First-principles data

| Compound | Space group | Functional | Result |
|---|---|---|---|
| Pt6GaSi | No. 121 | r2SCAN meta-GGA | Pt 5d electron count per atom (filled states) 9.0; DOS-weighted average of E − EF over occupied Pt 5d states -3.58 eV; Ga 4s electron count per atom (filled states) 1.2; DOS-weighted average of E − EF over occupied Ga 4s states -7.58 eV; Ga 4p electron count per atom (filled states) 2.2; DOS-weighted average of E − EF over occupied Ga 4p states -5.01 eV |
| CaLa2PdIn3Ge2 | No. 38 | r2SCAN meta-GGA | In 5s electron count per atom (filled states) 1.1; DOS-weighted average of E − EF over occupied In 5s states -5.78 eV; In 5p electron count per atom (filled states) 2.1; DOS-weighted average of E − EF over occupied In 5p states -2.91 eV; Ge 4s electron count per atom (filled states) 1.4; DOS-weighted average of E − EF over occupied Ge 4s states -8.47 eV |
| MgCo2P | No. 62 | r2SCAN meta-GGA | Co 3d electron count per atom (filled states) 8.0; DOS-weighted average of E − EF over occupied Co 3d states -2.15 eV; P 3p electron count per atom (filled states) 4.1; DOS-weighted average of E − EF over occupied P 3p states -5.48 eV |
| Hg3PaTe2Cl6 | P21/c | r2SCAN+rVV10 | Hg 5d electron count per atom (filled states) 9.9; occupied Hg 5d band center relative to the valence band maximum -7.82 eV; Pa 6d electron count per atom (filled states) 2.2; Pa 5f electron count per atom (filled states) 1.8; occupied Pa 5f band center relative to the valence band maximum -1.57 eV; Te 5s electron count per atom (filled states) 1.9 |
| Ni3Ti3Te2O16 | Cm | r2SCAN+U | Te 5p electron count per atom (filled states) 1.2; occupied Te 5p band center relative to the valence band maximum -6.13 eV; O 2p electron count per atom (filled states) 4.9; occupied O 2p band center relative to the valence band maximum -3.13 eV |
| CsFe(HPO4)F2 | No. 20 | r2SCAN+U | Cs 5p electron count per atom (filled states) 6.0; occupied Cs 5p band center relative to the valence band maximum -5.58 eV; Fe 3d electron count per atom (filled states) 5.5; occupied Fe 3d band center relative to the valence band maximum -5.55 eV; H 1s electron count per atom (filled states) 0.3; occupied H 1s band center relative to the valence band maximum -7.26 eV |
| TlInPuCl6 | No. 7 | r2SCAN+U | Pu 6d electron count per atom (filled states) 2.2; Pu 5f electron count per atom (filled states) 4.8; occupied Pu 5f band center relative to the valence band maximum -2.05 eV; Cl 3p electron count per atom (filled states) 5.3; occupied Cl 3p band center relative to the valence band maximum -2.00 eV |
| Ac2MgMnO6 | Fm-3m | r2SCAN+U | Mn 3d electron count per atom (filled states) 4.8; occupied Mn 3d band center relative to the valence band maximum -3.53 eV; Ac 6d electron count per atom (filled states) 1.1; occupied Ac 6d band center relative to the valence band maximum -2.36 eV; Ac 5f electron count per atom (filled states) 0.4; occupied Ac 5f band center relative to the valence band maximum -2.00 eV |
| Tl2PbZrSe4 | No. 15 | r2SCAN+rVV10 | Zr 4d electron count per atom (filled states) 2.6; Se 4p electron count per atom (filled states) 4.6; occupied Se 4p band center relative to the valence band maximum -2.77 eV |
| Mg2ZnAl3 | No. 8 | r2SCAN meta-GGA | Zn 3d electron count per atom (filled states) 9.9; DOS-weighted average of E − EF over occupied Zn 3d states -7.91 eV; Al 3p electron count per atom (filled states) 2.8; DOS-weighted average of E − EF over occupied Al 3p states -3.25 eV |
| BaLaS2 | No. 194 | r2SCAN+rVV10 | Ba 5p electron count per atom (filled states) 6.0; DOS-weighted average of E − EF over occupied Ba 5p states -14.29 eV; La 5d electron count per atom (filled states) 2.1; La 4f electron count per atom (filled states) 0.2; DOS-weighted average of E − EF over occupied La 4f states -3.13 eV; S 3p electron count per atom (filled states) 4.9 |
| K6Sn3As5 | No. 59 | r2SCAN+rVV10 | K 3p electron count per atom (filled states) 6.0; occupied K 3p band center relative to the valence band maximum -14.54 eV; Sn 5s electron count per atom (filled states) 1.4; occupied Sn 5s band center relative to the valence band maximum -7.19 eV; Sn 5p electron count per atom (filled states) 2.4; As 4s electron count per atom (filled states) 1.7 |
| TaFeAs | No. 62 | r2SCAN meta-GGA | Ta 5d electron count per atom (filled states) 4.2; DOS-weighted average of E − EF over occupied Ta 5d states -3.31 eV; Fe 3d electron count per atom (filled states) 7.0; DOS-weighted average of E − EF over occupied Fe 3d states -2.18 eV; As 4s electron count per atom (filled states) 1.4; DOS-weighted average of E − EF over occupied As 4s states -13.37 eV |
| RbHgMnBr5 | No. 15 | r2SCAN+U+rVV10 | Rb 4p electron count per atom (filled states) 6.0; occupied Rb 4p band center relative to the valence band maximum -9.27 eV; Hg 5d electron count per atom (filled states) 10; occupied Hg 5d band center relative to the valence band maximum -5.69 eV; Mn 3d electron count per atom (filled states) 5.2; occupied Mn 3d band center relative to the valence band maximum -2.84 eV |
| Ba2EuV2O8 | No. 166 | r2SCAN meta-GGA | V 3d electron count per atom (filled states) 3.0; occupied V 3d band center relative to the valence band maximum -6.44 eV; O 2p electron count per atom (filled states) 4.9; occupied O 2p band center relative to the valence band maximum -5.41 eV |
| V2OF5 | Pc | r2SCAN+U | V 3d electron count per atom (filled states) 2.9; occupied V 3d band center relative to the valence band maximum -3.14 eV; O 2p electron count per atom (filled states) 4.6; occupied O 2p band center relative to the valence band maximum -3.78 eV; F 2p electron count per atom (filled states) 5.6; occupied F 2p band center relative to the valence band maximum -4.99 eV |
| NaAg5Cl8 | I-4 | r2SCAN+rVV10 | Ag 4d electron count per atom (filled states) 9.7; DOS-weighted average of E − EF over occupied Ag 4d states -2.56 eV; Cl 3p electron count per atom (filled states) 5.5; DOS-weighted average of E − EF over occupied Cl 3p states -2.81 eV |
| Rb2Ba6Sb5HO | No. 140 | r2SCAN+rVV10 | Rb 4p electron count per atom (filled states) 6.0; occupied Rb 4p band center relative to the valence band maximum -11.93 eV; Ba 5p electron count per atom (filled states) 5.9; occupied Ba 5p band center relative to the valence band maximum -13.43 eV; Sb 5s electron count per atom (filled states) 1.8; occupied Sb 5s band center relative to the valence band maximum -8.19 eV |
| Pr3Ni4Ge4 | No. 71 | r2SCAN meta-GGA | Pr 5d electron count per atom (filled states) 2.2; DOS-weighted average of E − EF over occupied Pr 5d states -2.33 eV; Ni 3d electron count per atom (filled states) 8.9; DOS-weighted average of E − EF over occupied Ni 3d states -1.92 eV; Ge 4s electron count per atom (filled states) 1.4; DOS-weighted average of E − EF over occupied Ge 4s states -8.75 eV |
| ZnCoPuO6 | No. 163 | r2SCAN+U | Zn 3d electron count per atom (filled states) 9.9; occupied Zn 3d band center relative to the valence band maximum -4.68 eV; Co 3d electron count per atom (filled states) 7.1; occupied Co 3d band center relative to the valence band maximum -2.48 eV; Pu 6d electron count per atom (filled states) 1.6; occupied Pu 6d band center relative to the valence band maximum -4.32 eV |
| YCo2SiB | I4mm | r2SCAN meta-GGA | Y 4d electron count per atom (filled states) 2.2; DOS-weighted average of E − EF over occupied Y 4d states -3.17 eV; Co 3d electron count per atom (filled states) 7.9; DOS-weighted average of E − EF over occupied Co 3d states -2.14 eV; Si 3p electron count per atom (filled states) 2.9; DOS-weighted average of E − EF over occupied Si 3p states -3.65 eV |
| CuAuTe2 | No. 122 | r2SCAN+rVV10 | Cu 3d electron count per atom (filled states) 9.7; DOS-weighted average of E − EF over occupied Cu 3d states -2.86 eV; Au 5d electron count per atom (filled states) 9.6; DOS-weighted average of E − EF over occupied Au 5d states -4.35 eV; Te 5s electron count per atom (filled states) 1.8; DOS-weighted average of E − EF over occupied Te 5s states -11.56 eV |
| Sc2ZrTiN4 | P2/m | r2SCAN meta-GGA | Sc 3d electron count per atom (filled states) 1.5; DOS-weighted average of E − EF over occupied Sc 3d states -4.07 eV; Zr 4d electron count per atom (filled states) 2.3; DOS-weighted average of E − EF over occupied Zr 4d states -4.61 eV; Ti 3d electron count per atom (filled states) 2.4; DOS-weighted average of E − EF over occupied Ti 3d states -3.68 eV |
| CePd2Sn4 | No. 63 | r2SCAN meta-GGA | Sn 5s electron count per atom (filled states) 1.4; DOS-weighted average of E − EF over occupied Sn 5s states -7.35 eV; Sn 5p electron count per atom (filled states) 2.6; DOS-weighted average of E − EF over occupied Sn 5p states -2.99 eV |